Simulation summary

La1 Mg2 Ni9 (space group R-3m), under biaxial strain of +0.5% in the (0001) plane; PBEsol; strain perpendicular to the (0001) plane -0.322 %
ordered SnSe0.2Te0.8 (space group R-3m), under biaxial strain of -0.5% in the (0001) plane; PBEsol; strain perpendicular to the (0001) plane 0.526 %
Na3SbSeS3 (space group R3m), -2.25% biaxial strain in the (0001) plane; r2SCAN (remark: doubtful); strain perpendicular to the (0001) plane 1.917 %
Mo1 P1 (space group P-6m2), under biaxial strain of -0.75% in the (0001) plane; PBE; strain perpendicular to the (0001) plane 0.459 %
2H-MoTe2, under biaxial strain of -1.5% in the (0001) plane; rev-vdW-DF2; strain perpendicular to the (0001) plane 0.788 %
ordered SnSi1.5Ge0.5C2 (space group R3m), under biaxial strain of -0.5% in the (0001) plane; PBEsol; strain perpendicular to the (0001) plane 0.189 %
GaAl6As6Sb (space group R3m), -1.5% biaxial strain in the (0001) plane; PBE; strain perpendicular to the (0001) plane 0.739 %
Cr1 Hf1 Sb2 (space group P-3m1), under biaxial strain of +1% in the (0001) plane; PBEsol; strain perpendicular to the (0001) plane -1.326 %